Simulation summary

- cassiterite (tin dioxide), N substituting for O (N_O), charge +1, spin 1, about Cs symmetry, nucleus: Sn with 5 O at 1.97 to 2.07 Å and 1 N at 2.14 Å, 2.14 Å from the atom with the most spin: DD-PBE0 on HSE06 geometries (remark: this charge is never the stable one; the isotropic part lacks core polarization) isotropic ¹¹⁹Sn hyperfine coupling a 205 MHz, axial ¹¹⁹Sn hyperfine coupling b (A∥ = a + 2b) 2.98 MHz